Calculated properties

a free-standing (001) film of 3 cation layers cut from polar orthorhombic (Pca21) ZrO2, polar axis c, 1×2 cell, with 1 × (O²⁻ added on the positive face and O²⁻ taken off on the negative face) per 53 Å² cell
functional: one-shot HSE06 on r2SCAN+rVV10 orbitals and geometries
remark: not checked against measurements; it may have no barrier to the lower form; only metastable; the k-mesh can miss a band edge
electron affinity of the P+ face measured from the bulk EC: 3.46 eV
electron affinity from the bulk CBM at the negative polar surface: 2.77 eV

a free-standing (-111) film of 5 cation layers cut from monoclinic (P21/c) HfO2, 1×2 cell, bare
functional: r2SCAN+rVV10
remark: not checked against measurements; the k-mesh can miss a band edge
Eea relative to the bulk conduction-band edge (mean of both sides): 2.73 eV

freestanding Hf0.5Zr0.5O2 membrane with (010) faces and 6 cation layers, derived from the polar oIII polymorph (Pca2_1), polar axis c, Hf and Zr in alternate planes, with 2 HF taken up on each face per 27 Å² cell
functional: r2SCAN+rVV10
remark: not checked against measurements; sensitive to the arrangement of H; the k-mesh can miss a band edge
Eea relative to the bulk conduction-band edge (mean of both sides): 3.36 eV